DFT results

At the HSE06 level, the gallium vacancy complexed with a tellurium dopant on an arsenic site in zinc-blende GaAs (space group F-43m) (charge -1, spin 1/2, about Cs symmetry, nucleus: As with 3 Ga at 2.45 Å, with the most spin) (remark: sensitive to the k-mesh; the isotropic part lacks core polarization; in a test radical the isotropic part was over 25% off the all-electron value) shows a principal ⁷⁵As hyperfine value (smallest in size) of 199 MHz, a principal ⁷⁵As hyperfine value (middle in size) of 201 MHz and a principal ⁷⁵As hyperfine value (largest in size) of 683 MHz.